Computed values

amorphous Al2O3 with 7.2 F per nm², O atom (bonded to Ru, and to Al of the surface) of intact adsorbed RuO4, coverage 0.90 per nm² by r2SCAN ΔSCF on r2SCAN+rVV10 geometries (remark: not checked against measurements; one small patch, and a learned potential made the glass; the surface is metastable, as it has a lower form) -> initial-state contribution to the O 1s core-level shift relative to O bonded to Ru in gas-phase RuO4 1.19 eV
product complex of the gas-phase ligand exchange Ru(acac)2(CO)2 + AlCl3 → Ru(acac)Cl(CO)2 + Al(acac)Cl2, singlet; acac: acetylacetonate by ωB97X-D3(BJ) -> r(Ru–O) of the scissile bond 4.14 angstrom, Mayer bond order (MBO) of the Ru–O bond cleaved during the reaction 0.00, r(Al–Cl) of the scissile bond 2.69 angstrom, Mayer bond order (MBO) of the Al–Cl bond cleaved during the reaction 0.34, Ru–Cl distance (bond formed in the reaction) 2.39 angstrom, MBO of the Ru–Cl bond that forms in the reaction 0.67
Ni substituting for Sc at the coincidence interface of Al3Sc(111) with Ti(0001), one solute atom per 0.87 nm², matched at 1:4 surface cells, rotated by 0°, Ti strained by -1.6% and -1.6% by PBEsol (remark: the same calculation in r2SCAN missed its lab check; an idealized interface, with no sites tried inside the Ti; the conductor would break within itself first) -> Rice-Wang strengthening energy per solute atom (positive = strengthening, negative = embrittling), solute remaining on the Ti surface 1.51 eV
orthorhombic molybdenum mononitride (MoN) (No. 62), Ar bound to the Mo vacancy by r2SCAN+rVV10 on rescaled r2SCAN geometries (remark: not checked against measurements; the small cell strains the interstitial, raising its energy) -> log10 of the vacancy concentration per host atom required to trap 50% of the Ar at 100 °C -75.4, log10 of the vacancy concentration per host atom required to trap 50% of the Ar at 400 °C -41.8, log10 of the vacancy concentration per host atom required to trap 50% of the Ar at 800 °C -26.2
bare SnO2(110) in the rutile structure, ordered monolayer of the carboxylic acid C7H6O2 (R-COOH → RCOO* + H*, R = phenyl, H* on a surface anion), 2.33 molecules per nm², 1 per cell by rev-vdW-DF2 (remark: this kind of calculation missed its lab check; sensitive to the slab's thickness; such changes were mostly too negative) -> ΔWF upon coating (vacuum-level offset, band bending not included) -2.47 eV
elementary step O3* → O2* + O* on O-covered Ir(211) with 9.1 preadsorbed O atoms per nm², 1.09 nm² cell by harmonic transition-state theory on rev-vdW-DF2 (remark: this method missed its lab check on clean surfaces' barriers; the layer rearranges into a higher form than its reference, and a lower one may exist; the layer has a lower arrangement that the search missed; the search may have missed a lower arrangement of the layer; no saddle, as the path falls straight to the products) -> log10 of the reverse rate constant in s⁻¹ at 300 °C, per site at unit coverages -9.7
amorphous indium-gallium oxide (1:2 In:Ga), Ga atom (neighbours O at 1.79, 1.83 and 1.88 Å; H at 1.65 Å; nearest metal Ga at 2.96 Å; 1.65 Å from the defect) at an O vacancy holding two H (charge +2; as one H on metal and a hydroxyl; the missing O was bonded to 2 Ga; nearest metals Ga at 1.8 Å, Ga at 2.0 Å, Ga at 2.7 Å, In at 3.3 Å and In at 3.5 Å) by LAK on r2SCAN geometries (remark: such values missed their lab check; a learned potential made the glass; the sign means little, as η is near 1) -> ⁷¹Ga NMR quadrupolar coupling parameter C_Q 23.4 MHz, quadrupolar asymmetry parameter η_Q 0.97
amorphous gallium-zinc oxide (5:1 Ga:Zn), Ga atom (with a share of the trapped electrons; neighbours O at 1.85, 1.89 and 1.94 Å; nearest metal Ga at 2.42 Å; 1.59 Å from the defect) at an O vacancy holding one H (charge -1; as H on metal; the missing O was bonded to 2 Ga and 1 Zn; nearest metals Ga at 1.6 Å, Ga at 1.6 Å, Zn at 2.3 Å, Ga at 2.9 Å and Ga at 3.1 Å) by r²SCAN (remark: not checked against measurements; a learned potential made the glass; metals trap two of the electrons; without the cell's charged background, about 0.2 eV higher per unit of positive charge; with the core hole its sign may differ) -> ΔE_B(Ga 1s, initial state) with respect to the pristine-film Ga average 0.03 eV, initial-state Ga 1s core-level binding energy shift relative to the same atom in the defect-free structure -0.02 eV